DFT results

amorphous InGaZnO4 of low density (4.75 g/cm³), O atom (of a hydroxyl; neighbours Ga at 2.07 Å (which has 5 O), Zn at 2.15 Å (4 O), In at 2.46 Å (5 O); H at 0.970 Å; 0.97 Å from the defect) at interstitial H (charge -1; as a hydroxyl; nearest metals Ga at 2.4 Å, Zn at 2.6 Å, In at 2.8 Å, Zn at 3.3 Å and Zn at 3.4 Å)
functional: r²SCAN
remark: such values missed their lab check; a learned potential made the glass; metals trap two of the electrons, and in HSE06 such forms are almost never as stable as charge +1; includes a lasting rearrangement of the glass
quadrupole coupling C_Q of ¹⁷O: -5.69 MHz
field-gradient asymmetry η: 0.57